DFT results

We ran GFN1-xTB (tight binding) on Al2Ga2PAs3 (Pmm2, no. 25) and found that its lowest zone-centre optic mode frequency (negative when imaginary) is 55.47 cm-1.

We ran MACE-MPA-0 (machine-learned potential) on GaPOS3 (P1, no. 1) and found that its cell volume per atom is 21.9 Å³/atom.

We ran HSE06 on AlB2N3 (I-4m2) and found that its calculated band gap is 4.58 eV.

When Rb2LuScS4 (P-3m1, no. 164) is calculated with SCAN+rVV10, the hole effective mass m_h* harmonically averaged over directions is 0.611 m0.

We ran DD-RSH-CAM on InCl (Cmcm, no. 63) ((001) in-plane biaxial strain of -0.75%) and found that its calculated smallest direct gap is 2.030 eV.

We ran HSE06 on Cr2Ni (Fmmm, no. 69) (fixed Nb2Ni cell) and found that its calculated band gap is 0.00 eV.

When InGa3Te3Se (P3m1, no. 156) ((0001) in-plane biaxial strain of +1.5%) is calculated with r2SCAN+rVV10, the calculated smallest direct gap is 0.614 eV.

We ran HSE06 on V2Rh (Fd-3m, no. 227) and found that its lowest zone-centre optic mode frequency (negative when imaginary) is 131.3 cm-1.

We ran PBEsol on CaMnRhP2 (I-4m2, no. 119) (uniaxial strain ε = -1% along [100]) and found that its lowest zone-centre optic mode frequency (negative when imaginary) is 182.3 cm-1.

We ran PBEsol on NbRh2Cu (Fm-3m, no. 225) and found that its cell volume per atom is 14.0 Å³/atom.

When La2NiCuGe2 (P-6m2, no. 187) is calculated with LAK, the cell volume per atom is 22.7 Å³/atom.

When Ga3AlAs3Bi (R3m, no. 160) is calculated with LDA (remark: doubtful: it includes the strain energy of another functional's geometry), the heat of formation is -0.19 eV/atom.

When AlB4N5 (I-4m2, no. 119) is calculated with r²SCAN, the hole effective mass m_h* harmonically averaged over directions is 0.936 m0.

When Hf2TaC3 (I4/mmm, no. 139) is calculated with HSE06, the heat of formation is -0.98 eV/atom.

We ran MACE-MPA-0 (machine-learned potential) on Na7NbO6 (R3, no. 146) and found that its cell volume per atom is 13.6 Å³/atom.

We ran r²SCAN on Al3BAs3Sb (P3m1, no. 156) (fixed Al3BP3Sb cell) and found that its lowest zone-centre optic mode frequency (negative when imaginary) is 35.23 cm-1.

We ran r²SCAN on Zn2InAl3O8 (R-3m, no. 166) and found that its a-axis lattice constant is 5.785 Å, its unit-cell edge length c is 14.82 Å, its theoretical density is 5.274 g/cc and its avg. NN distance r_NN is 1.943 Å.

We ran PET-OMAD-S (machine-learned potential) on Cd5Se2Te3 (I-4m2) and found that its orientation-averaged phonon thermal conductivity at 300 K is 3.716 W/m-K, its κ_lat ⊥ c at 300 K is 4.052 W/m-K and its average lattice thermal conductivity of the isotopically pure crystal at 300 K is 3.758 W/m-K.

We ran PBEsol on MgCd2BiClI2 (Pm) and found that its G_VRH is 5.02 GPa, its Hill Young's modulus E_H is 13.55 GPa, its ν (Hill average) is 0.349, its polycrystalline longitudinal sound velocity is 2.157 km/s, its polycrystalline transverse sound velocity is 1.038 km/s and its Θ_D (elastic) is 103.3 K.

When Cu2SiS2Te (Imm2, no. 44) is calculated with r²SCAN, the lowest zone-centre optic mode frequency (negative when imaginary) is 70.63 cm-1.

When CaMgFe4O6 (C2/m, no. 12) is calculated with PBEsol, the electronic density of states near the Fermi level (within about 0.4 eV) is 0.525 states/eV per atom, the degree of spin polarisation around E_F is -93.05 %, the max. Γ phonon freq. (computed cell) is 522.0 cm-1 and the largest single-site spin moment (m_max) is 3.511 Bohr magnetons.

When Ba2Mn4Pb3Ge (Amm2, no. 38) is calculated with PBEsol (remark: not the ground state), the mean Pb–neighbor distance (4 nearest neighbors) is 2.744 Å.

When AgAlSe2O8 (C2/m, no. 12) is calculated with r²SCAN, the CBM effective mass is 0.46 m0.

We ran PBEsol on BSi2As (I-42d, no. 122) ((001) in-plane biaxial strain of +0.75%) (remark: without LO-TO splitting) and found that its highest-frequency Γ mode without LO–TO splitting is 736 cm-1.